At the GGA-PBEsol level, W GB diffusion in fcc Ir (along the Σ3(111)[1$\bar{1}$0] STGB) (remark: the same calculation in r2SCAN missed its lab check) shows a migration barrier of the W_Ir–V_Ir complex in the [1$\bar{1}$0] direction of 3.00 eV and a migration barrier of the W_Ir–V_Ir complex in the [11$\bar{2}$] direction of 3.00 eV.